DFT results

[HSE03] BaPbTi2O6 (Amm2), +1.6% uniaxial strain along [010]: calculated smallest direct gap = 3.660 eV
[DD-r2SCANH] cuprite copper(I) oxide, [110]–[001] shear strain: +6.75%: calculated smallest direct gap = 1.725 eV [measured: unstrained Cu2O (Pn-3m): band gap = 2.17 eV (300 K, direct)]